DFT results

We ran r2SCAN with half a core hole on an O atom (neighbours Zn at 1.98 Å (which has 4 O), Zn at 1.99 Å (4 O), Zn at 2.02 Å (4 O), In at 2.15 Å (5 O)) in indium zinc oxide (amorphous, 1 In per 2 Zn) (defect-free, quenched sample 4, 1 eV broadening, energy scale calibrated to ZnO's measured peak) (remark: such values missed their lab check; a learned potential made the glass) and found that its onset energy of the oxygen K-edge NEXAFS spectrum at the 0.25 Mb level is 531.64 eV, its O K-edge absorption centroid position in the 528–548 eV window is 538.35 eV and its energy of the sole O K-edge XANES peak is 536.7 eV.
When an O atom (neighbours In at 2.07 Å (which has 6 O), In at 2.08 Å (6 O), In at 2.09 Å (6 O)) in a-InGaZnO (In:Ga:Zn = 10:1:1) (defect-free, quenched sample 6, 1 eV broadening, energy scale calibrated to ZnO's measured peak) is calculated with r2SCAN with half a core hole (remark: such values missed their lab check; a learned potential made the glass), the onset energy of the oxygen K-edge NEXAFS spectrum at the 0.25 Mb level is 531.58 eV, the O K-edge absorption centroid position in the 528–548 eV window is 538.32 eV, the 1st peak energy in O K-XANES (of 3 peaks) is 533.9 eV, the O K-edge XAS peak position (peak 2 of 3) is 538.0 eV and the O K-edge absorption peak energy (3rd of 3 peaks) is 546.2 eV.